Simulation summary

Within RPBE//rev-vdW-DF2, the (310) surface of CuAl (space group C2/m) (outer planes as cut: Cu/Al/Cu/Cu at depths of 0.0/0.3/0.6/0.8 Å, axes: 12.1 × 4.1 × 6.9 Å) (remark: not checked against measurements) is found to have a work function of 4.3 eV.
Within RPBE//rev-vdW-DF2, F atom transfer from adsorbed SiCl2F2 to the Si-terminated CoSi2(111) surface, leaving SiCl2F* (remark: not checked against measurements) is found to have a ΔEr (each adsorbed species calculated separately) of -0.15 eV.
Tetrakis(dimethylamido)hafnium adsorbed on 4H-SiC(0001) surface with one OH group bonded to each topmost Si (in-plane cell area 0.98 nm²) was studied in r2SCAN+rVV10 (remark: not checked against measurements; on the hexagonally stacked one of this polytype's two terraces), where its molecular E_ads, negative for exothermic adsorption equals -0.90 eV.
Within transition-state theory on rev-vdW-DF2//r2SCAN+rVV10, the reaction AsH2C(CH3)3(g) → AsHC(CH3)3* + H* (dissociative adsorption) at neighbouring atoms of two dimers in one row (bare Si and bare Si) on clean Si(001)-(2×1) surface (in-plane supercell area 2.36 nm²) (remark: r2SCAN+rVV10 missed its lab check on barriers; the path was followed in a higher electronic state) is found to have a log10 of the rate constant in s⁻¹ from the adsorbed state at 400 °C of 11.2, a log10 of the rate constant in s⁻¹ from the adsorbed state at 600 °C of 11.6, a log10 of the rate constant in s⁻¹ from the adsorbed state at 800 °C of 11.8 and a log10 of the rate constant in s⁻¹ from the adsorbed state at 1000 °C of 12.0.
Bis(cyclopentadienyl)cobalt adsorbed on a-SiO2 (4.1 OH/nm²) (in-plane cell area 1.45 nm², pressure of the gas 10 Pa) was studied in transition-state theory on rev-vdW-DF2//r2SCAN+rVV10 (remark: not checked against measurements; one patch of a glass that a learned potential made; the slab has a lower form), where its log₁₀ of the equilibrium fractional surface coverage of the undissociated molecule at 250 °C, reactions excluded equals -6.2.
the aqueous cleavage of the Si-Si bond of Si(SiH3)F2-SiH3 (a cluster model of silicon) by HF (6 further explicit waters, etchant at 1 mol/L, associative path) was studied in ωB97M-V/C-PCM//B3LYP-D4 (remark: this method missed its lab check; the change with temperature is unreliable; B3LYP-D4 and ωB97M-V disagree, so the saddle may be misplaced), where its log10 k (Eyring, per bond, k in s⁻¹, 80 °C, 1 M etchant) equals -1.7.
Within r2SCAN meta-GGA, F on O's site in amorphous In-Ga-Zn oxide (In:Ga:Zn = 5:1:3) (at an O site originally bonded to Zn at 2.10 Å, In at 2.10 Å, In at 2.12 Å, In at 2.33 Å, Fermi level at the conduction band minimum, against ½F2 and ½O2) (remark: a learned potential made the glass; not checked against measurements; one site in one model) is found to have an energy of formation for charge state +1 of -1.31 eV.
Within HISS, interstitial O in non-crystalline InGaZnO4 (at a site where it rests at charge 0 as a peroxide ion, with O bonded to Ga at 1.94 Å, In at 2.21 Å, and O bonded to In at 2.10 Å, Zn at 2.17 Å, Fermi level at the conduction band minimum, against ½O2) (remark: a learned potential made the glass; not checked against measurements, and a related check on crystals missed; a single hole may be bound too weakly; one site in one model) is found to have an energy of formation for charge state -1 of -0.27 eV.
Within transition-state theory on r2SCAN+rVV10, the reaction [C6H6N]* + Ru(EtCp)2 → EtCp* + [C6H6N]Ru(EtCp) (Ru(EtCp)2 = bis(ethylcyclopentadienyl)ruthenium) at a full inhibitor layer of aniline (bound by aniline + OH* → C6H6N* + H2O; 4.5 per nm²) on a-Al2O3 (7.2 OH/nm²) (in-plane cell area 1.11 nm², pressure of the gas 10 Pa) (remark: not checked against measurements; a surface atom is drawn up, over an unknown barrier; an inhibitor lifts off the surface, over an unknown barrier; from a constrained structure, not a true saddle; one patch of a glass that a learned potential made; the slab has a lower form; with estimated vibrations) is found to have an activation energy of the reaction from the adsorbed state, from the local Arrhenius slope at 250 °C of 6.11 eV, a lg(A/s⁻¹) for the forward reaction of the adsorbed reactant, T = 250 °C of 11.9, a log10 of the first-order rate constant for reaction of the adsorbed species, in s⁻¹, at 250 °C of -47.0 and a log10 of the probability of reaction per gas-surface collision at 250 °C of -59.8.
Within ωB97X-D3(BJ), the gas-phase reaction HfCl4 + Si(OH)(OSiH3)3 → Hf(OSi(OSiH3)3)Cl3 + HCl (second reactant: a molecular model of a lone silanol; surface modeled: silica) is found to have an entropy change of the reaction at 298 K and 1 bar of -48.4 J/(mol K) and a ZPE contribution to the enthalpy of reaction of -7.6 kJ/mol.
Within harmonic transition-state theory on r2SCAN+rVV10//rev-vdW-DF2, the step Al(CH3)2Cl(ad) + [Co(tmeda)Cl2](ad) → Al(CH3)2Cl2(ad) + [Co(tmeda)Cl](ad) at the Al/Co-terminated (110) face of CoAl (tmeda: tetramethylethylenediamine) (remark: the same calculation in rev-vdW-DF2 missed its lab check on barriers; the energy of spin polarization is rev-vdW-DF2's; close to its periodic image, so may depend on the cell's size; may be too high, as its change with spin is borrowed; only an estimate, as no saddle converged; the slab's lower magnetic state isn't used; further bonds break past the saddle) is found to have a log10(kf/s⁻¹) at 200 °C, per site at unit coverages of 6.2, a log10(kf/s⁻¹) at 300 °C, per site at unit coverages of 7.0 and a log10(kf/s⁻¹) at 400 °C, per site at unit coverages of 7.6.
The reaction [C2F3O2]* + HfCl4 → Cl* + [C2F3O2]HfCl3* at a full inhibitor layer of CF3COOH (bound by CF3COOH → C2O2F3* + ½ H2; 6.3 per nm²), less one molecule per cell, on pristine Ru(0001) (in-plane cell area 1.57 nm²) was studied in optB88-vdW//r2SCAN+rVV10 (remark: not checked against measurements; the top may be a constrained point on the way into the layer), where its transition-state energy relative to the separated reactants equals 0.70 eV.
Within one-shot HSE06 on r2SCAN+rVV10 orbitals and geometries, an isolated slab with 8 metal-atom layers built from bulk P42/nmc HfO2 in the (100) orientation (reference cell for hkl: 3.6 × 3.6 × 5.2 Å, O → NH substitutions per face: 3 per 37 Å²) (remark: this method missed its lab check; it may have no barrier to the lower form; sensitive to the arrangement of H; only metastable; the k-mesh can miss a band edge) is found to have an E_vac − E_VBM(bulk) averaged over both surfaces of 6.15 eV.
Within r2SCAN-D4//PBE0-D3(BJ), the gas-phase reaction Zn(iPr)Cl → ZnHCl + propene (remark: not checked against measurements) is found to have a ΔH^‡(298 K), single step of 203.8 kJ/mol.
Within r2SCAN+rVV10 with HSE06 band edges, a Ta dopant on an In site in In1 P1 (remark: spin-orbit coupling matters here, and is left out; less sure for a partly filled d or f shell) is found to have a trap level Et − Ev (+2/+1) of 0.57 eV, a trap depth Ec − Et (+2/+1) of 0.84 eV, a trap level Et − Ev (+1/0) of 0.92 eV and a trap depth Ec − Et (+1/0) of 0.50 eV.
An Al–N defect pair (Al_{Hf}–N_{O}) in ordered Hf0.5Zr0.5O2 (space group Pc, #7) (chemically ordered alloy, most stable configuration at every charge state) was studied in r2SCAN meta-GGA (remark: not checked against measurements), where its trap level Et − Ev (+3/+1) equals 1.23 eV, its ∂(ε(+3/+1) − E_VBM)/∂P equals -2 meV/GPa and its d(EC − ET)/dp, +3/+1 level equals 15 meV/GPa.
Pca21-phase Hf0.5Zr0.5O2 doped with 3.12% Y and 3.12% Sc (cation-site basis) and containing 1.56% compensating O vacancies (O-site basis) (0 GPa, one Hf15Zr15YScO63 quasirandom supercell, lowest of the unconstrained ferroelectric switching paths found, 32 formula units) was studied in HSE06 on r2SCAN+rVV10 geometries, where its theoretical band gap Eg (at the transition state) equals 5.3 eV.
Within DD-RSH-CAM, Ni on B's site in cubic BAs (space group F-43m) (remark: this method missed its lab check) is found to have a most positive stable charge of 1 e and a lowest stable charge state of -1 e.
Within DFT (PBEsol), antipolar orthorhombic Hf0.5Zr0.5O2 (space group Pbca) in which aluminum and silicon substitute for 12.5% and 6.25% of the cations, respectively, and 3.12% of the oxygen sites are left empty to compensate (cell and ions relaxed to zero stress, single Hf13Zr13Al4Si2O62 SQS cell) (remark: not checked against measurements) is found to have a theoretical band gap Eg (counting any defect levels) of 3.8 eV.
A Cu dopant on a Ti site in rutile (TiO2) (charge +2, spin 5/2, about C1 symmetry, nucleus: O with 3 Ti at 1.91 to 2.03 Å, 3.51 Å from the atom with the most spin, mean of 2 alike) was studied in HSE06 hybrid DFT (remark: a lower, rearranged state exists; the sign means little, as η is near 1), where its ¹⁷O nuclear quadrupole coupling e²Qq/h equals 1.45 MHz and its nuclear quadrupole coupling asymmetry η equals 0.90.
Within RPBE//rev-vdW-DF2, C adatom overlayer on Ir(211) (slab cell with a surface area of 1.09 nm²) (remark: the surface itself rearranges; at best metastable in rev-vdW-DF2; lies above a mixture of thinner and denser layers in rev-vdW-DF2; may be far too high, as forms that rebuild the surface were set aside) is found to have an E_form per adsorbate (mean, 12.8 nm⁻², reference states CH4(g), H2(g)) of 2.36 eV.
Within ωB97M-V/C-PCM//B3LYP-D4, the aqueous cleavage of the Nb-O bond of NbO(OH)2-ONbO(OH)2 (a cluster model of Nb2O5) by HF (3 further explicit waters, etchant at 1 mol/L, a path on which the metal first binds the new group) (remark: this method missed its lab check; no saddle was found, so a constrained structure stands in for it; includes the metal's uptake of water; the metal may hold too few waters; forms with a further bridge, which can be much lower, were left out) is found to have a Gibbs free energy of TS2 (Nb–O bond cleavage) relative to the separated reactants at 25 °C of -23.1 kJ/mol.
Within r2SCAN with half a core hole, an O atom (neighbours Ga at 1.92 Å (which has 5 O), Zn at 2.00 Å (4 O), In at 2.04 Å (5 O)) in amorphous In-Ga-Zn oxide (In:Ga:Zn = 2:1:2) (defect-free, quenched sample 2, 1 eV broadening, energy scale calibrated to ZnO's measured peak) (remark: such values missed their lab check; a learned potential made the glass) is found to have a photon energy at which the O K-edge absorption cross section first reaches 0.25 Mb of 531.38 eV, an absorption-weighted mean photon energy ⟨E⟩ at the O K edge from 528 to 548 eV of 538.78 eV, an energy of the 1st of 4 peaks in the oxygen K-edge X-ray absorption spectrum of 534.7 eV, a photon energy of O K-edge absorption peak 2 of 4 of 539.6 eV, an O K-edge XAS peak energy E_peak (3rd of 4) of 544.2 eV and an energy of the 4th of 4 peaks in the oxygen K-edge X-ray absorption spectrum of 546.3 eV.
an O vacancy in amorphous In-Ga-Zn oxide (In:Ga:Zn = 2:3:1) (174-atom sample no. 3, Fermi level at the conduction band minimum, against ½O2) was studied in HISS (remark: a learned potential made the glass; not checked against measurements), where its lowest defect formation energy over all sites, charge state +2 equals 3.11 eV and its lowest defect formation energy over all sites, charge state 0 equals 2.58 eV.